Calculated properties

Within HSE06-D3(BJ)//r²SCAN+rVV10, the reaction Ca* + 2 F* + Si(CH3)3(OCH3)(g) → Ca vacancy + CaF(OCH3)(g) + SiF(CH3)3(g) at a top Ca atom (originally bonded to 7 F) on CaF₂(111) (lateral cell area of 1.52 nm²) (remark: r2SCAN+rVV10 missed its lab check on which materials etch) is found to have an overall ΔE per removed atom of 6.58 eV.

Within HSE06-D3(BJ)//r²SCAN+rVV10, the reaction Zr* + 4 F* + 3 H2O(g) → Zr vacancy + ZrF(OH)3(g) + 3 HF(g) at a top Zr atom (originally bonded to 6 F; already out on the surface, 6.4 Å from its lattice site) on fluorinated monoclinic ZrO2(-111), with 18.0 F per nm² (in a rebuilt form of the surface, 1.33 nm² cell) (remark: r2SCAN+rVV10 missed its lab check on which materials etch; the surface has many rebuilt forms, and lower ones may exist; the surface is metastable, as it has a lower form) is found to have an overall ΔE per removed atom of 4.05 eV.

Within ωB97M-V//r²SCAN+rVV10, the reaction Ca* + 2 HCl(g) + TMEDA(g) → Ca vacancy holding 2 H + CaCl2(TMEDA)(g) (TMEDA = tetramethylethylenediamine) at a top Ca atom (originally bonded to 5 O) on bare CaO(100) (1.37 nm² cell) (remark: not checked against measurements) is found to have an overall ΔE per removed atom of -1.87 eV.

Within RPBE//r²SCAN+rVV10, the reaction Mg* + 2 F* + 2 THF(g) → Mg vacancy + MgF2(THF)2(g) at a top Mg atom (originally bonded to 5 F) on MgF2(110) (1.58 nm² cell) (remark: not checked against measurements) is found to have an overall ΔE per removed atom of 2.72 eV.

Within RPBE//r²SCAN+rVV10, the reaction Hf* + 4 Cl* + 2 CF3COOH(g) → Hf vacancy + HfCl2(CF3COO)2(g) + 2 HCl(g) at a top Hf atom (originally bonded to 4 O and 3 Cl) on Cl-covered monoclinic HfO₂(1̄11), 9.2 Cl atoms/nm² (lateral cell area of 1.31 nm²) (remark: r2SCAN+rVV10 missed its lab check on which materials etch; includes the strain of a crowded layer; may include a rearrangement of the surface) is found to have an overall ΔE per removed atom of -1.92 eV.

Within rev-vdW-DF2//r²SCAN+rVV10, the etch reaction YF3(s) + 3 HBr(g) → YBr3(g) + 3 HF(g) of periodic bulk crystal of YF₃ [Pnma] (remark: only r2SCAN+rVV10 has a lab check's verdict) is found to have an overall ΔE per removed atom of 4.33 eV.

The reaction Al* + 3 F* + 2 CH3COOH(g) → Al vacancy + AlF(CH3COO)2(g) + 2 HF(g) at a top Al atom (originally bonded to 3 F and 3 O) on fluorinated α-Al2O3(0001), with 10.2 F per nm² (in a rebuilt form of the surface, 1.37 nm² cell) was studied in RPBE//r²SCAN+rVV10 (remark: r2SCAN+rVV10 missed its lab check on which materials etch; the surface has many rebuilt forms, and lower ones may exist), where its overall ΔE per removed atom equals 2.70 eV.

The reaction Ga* + 3 F* + 2 SiH4(g) → Ga vacancy + GaH2F(g) + 2 SiH3F(g) at a top Ga atom (originally bonded to 5 F) on fivefold-coordinated site on GaF₃(011̄2) (lateral cell area of 2.01 nm²) was studied in ωB97M-V//r²SCAN+rVV10 (remark: r2SCAN+rVV10 missed its lab check on which materials etch), where its overall ΔE per removed atom equals 3.19 eV.

The reaction Hf* + 4 F* + 4 HBr(g) → Hf vacancy + HfBr4(g) + 4 HF(g) at a top Hf atom (originally bonded to 6 F) on amorphous-state HfOF₂ (lateral cell area of 1.39 nm²) was studied in r²SCAN+rVV10 (remark: this method missed its lab check on which materials etch; one site of one small amorphous model), where its overall ΔE per removed atom equals 3.71 eV.

The reaction Al* + 3 F* + HCl(g) → Al vacancy + AlF2Cl(g) + HF(g) at a top Al atom (originally bonded to 6 F) on six-coordinate site of α-AlF₃(011̄2) (lateral cell area of 1.92 nm²) was studied in RPBE//r²SCAN+rVV10 (remark: r2SCAN+rVV10 missed its lab check on which materials etch), where its overall ΔE per removed atom equals 3.51 eV.

The etch reaction CuCl2(s) + NH3(g) → CuCl(NH2)(g) + HCl(g) of periodic bulk crystal of CuCl₂ [C2/m] was studied in rev-vdW-DF2//r²SCAN+rVV10 (remark: only r2SCAN+rVV10 has a lab check's verdict), where its overall ΔE per removed atom equals 1.99 eV.

Within RPBE//r²SCAN+rVV10, the reaction La* + 3 Cl* + 3 HNMe2(g) → La vacancy + La(NMe2)3(g) + 3 HCl(g) at a top La atom (originally bonded to 8 Cl) on LaCl3(10-10) (1.96 nm² cell) (remark: r2SCAN+rVV10 missed its lab check on which materials etch) is found to have an overall ΔE per removed atom of 6.66 eV.

The reaction Mn* + 2 Cl* + 2 HBr(g) → Mn vacancy + MnBr2(g) + 2 HCl(g) at a top Mn atom (originally bonded to 5 Cl) on MnCl₂(101̄4) (lateral cell area of 1.58 nm²) was studied in ωB97M-V//r²SCAN+rVV10 (remark: r2SCAN+rVV10 missed its lab check on which materials etch), where its overall ΔE per removed atom equals 2.85 eV.

The reaction Y* + 3 F* + 2 pyridine(g) → Y vacancy + YF3(py)2(g) (py = pyridine) at a top Y atom (originally bonded to 3 O and 3 F) on fluorinated (111) facet of bixbyite Y₂O₃ carrying 3.1 F per square nanometre (lateral cell area of 1.94 nm²) was studied in RPBE//r²SCAN+rVV10 (remark: not checked against measurements), where its overall ΔE per removed atom equals 4.25 eV.

The etch reaction ZrF4(s) + 3 CH3COOH(g) → ZrF(CH3COO)3(g) + 3 HF(g) of periodic bulk crystal of ZrF₄ [C2/c] was studied in RPBE//r²SCAN+rVV10 (remark: only r2SCAN+rVV10 has a lab check's verdict), where its overall ΔE per removed atom equals 1.42 eV.

The reaction Pb* + 2 F* + PMe3(g) → Pb vacancy + PbF2(PMe3)(g) at a top Pb atom (originally bonded to 7 F) on PbF₂ (β polymorph), (111) surface (lateral cell area of 1.35 nm²) was studied in rev-vdW-DF2//r²SCAN+rVV10 (remark: not checked against measurements; the vacancy's form may be peculiar to r2SCAN+rVV10), where its overall ΔE per removed atom equals 2.41 eV.

The reaction Fe* + 3 F* + Al(CH3)3(g) → Fe vacancy + FeF2(CH3)(g) + AlF(CH3)2(g) at a top Fe atom (originally bonded to 5 F) on fivefold-coordinated site on FeF₃(011̄2) (lateral cell area of 1.33 nm²) was studied in r²SCAN+rVV10 (remark: this method missed its lab check on which materials etch), where its overall ΔE per removed atom equals 3.83 eV.

The reaction Sn* + 4 F* + 4 Si(CH3)3(OCH3)(g) → Sn vacancy + Sn(OCH3)4(g) + 4 SiF(CH3)3(g) at a top Sn atom (originally bonded to 5 O and 1 F) on SnO₂(110) (rutile, fluorinated, F coverage 9.3 nm⁻²) (lateral cell area of 1.29 nm²) was studied in r²SCAN+rVV10 (remark: this method missed its lab check on which materials etch; sensitive to the slab's thickness), where its overall ΔE per removed atom equals 5.03 eV.

Within RPBE//r²SCAN+rVV10, the etch reaction CrF3(s) + 3 CH4(g) → Cr(CH3)3(g) + 3 HF(g) of periodic bulk crystal of CrF₃ [R-3c] (remark: only r2SCAN+rVV10 has a lab check's verdict) is found to have an overall ΔE per removed atom of 6.53 eV.

Within RPBE//r²SCAN+rVV10, the reaction Ba* + 2 F* + 2 NH3(g) → Ba vacancy + BaF2(NH3)2(g) at a top Ba atom (originally bonded to 7 F) on BaF₂(111) (lateral cell area of 1.48 nm²) (remark: not checked against measurements) is found to have an overall ΔE per removed atom of 3.35 eV.

Within rev-vdW-DF2//r²SCAN+rVV10, the etch reaction CoO(s) + 2 CF3COOH(g) → Co(CF3COO)2(g) + H2O(g) of bulk CoO [Fm-3m] (remark: only r2SCAN+rVV10 has a lab check's verdict) is found to have an overall ΔE per removed atom of 1.02 eV.

The reaction Cd* + 2 F* + Zn(C2H5)2(g) → Cd vacancy + CdF(C2H5)(g) + ZnF(C2H5)(g) at a top Cd atom (originally bonded to 7 F) on CdF₂(111) (lateral cell area of 1.50 nm²) was studied in rev-vdW-DF2//r²SCAN+rVV10 (remark: r2SCAN+rVV10 missed its lab check on which materials etch), where its overall ΔE per removed atom equals 2.96 eV.